With a mean-field microkinetic model on RPBE//rev-vdW-DF2 (worse than guessing on published processes), we obtain for TiSi2 thermal ALD with sequential Ti[CH3CH(CH3)O]4 and SiH4 pulses on Si-terminated C54-type TiSi2(111) (doses: 10 Pa for 2 s then 100 Pa for 10 s, with 5 s purges) (remark: this model missed its lab check; the model has no sink for the precursor's carbon, so any that stays limits growth; saturation is unsure, as dense layers rebuild the surface; no growth of TiSi2; that may be false, as this functional puts deposition too far uphill) a net Si growth per cycle at 400 °C of 0.00 atoms/nm² and a net Ti growth per cycle at 400 °C of 0.00 atoms/nm². Calculations on three-step thermal ALD of TaSi2 with TaBr5, SiHCl3 and H2 pulses, in that order, on Si-terminated TaSi2(10-12) (doses: 10 Pa for 2 s then 100 Pa for 10 s then 100 Pa for 10 s, with 5 s purges) with a mean-field microkinetic model on r²SCAN+rVV10//rev-vdW-DF2 (worse than guessing on published processes) (remark: this model missed its lab check; some by-products' volatility is assumed; saturation is unsure, as dense layers rebuild the surface; etching; that may be false, as this functional puts deposition too far uphill) yield a net Si growth per cycle at 400 °C of -2.9 atoms/nm² and a net Ta growth per cycle at 400 °C of -1.5 atoms/nm².